Computed values

Formula  Symmetry  Case  Functional  Remark  Largest spin moment on one atom [μB]
RbNiBr3 (rubidium nickel tribromide)  P6_3/mmc  -  PBEsol  not the ground state  1.366
RbAgSiF6  P312  neutral O at an interstitial site, 27 atoms per supercell  r2SCAN  doubtful  0.924